First-principles data

compound; space group; functional; G-modulus [GPa]; Young's modulus E [GPa]
rhombohedral Tm4S3; R-3m; r²SCAN+D4; 47; 121
cubic ordered In1.5Ga0.5O3; Ia-3; r²SCAN+rVV10; 72; 191